We ran r2SCAN on Pd6CuAg in P4/mmm and found that its mean Bader atomic volume of palladium is 15.4 Å³, its mean Bader atomic volume of copper is 11.2 Å³ and its mean Bader atomic volume of silver is 14.8 Å³.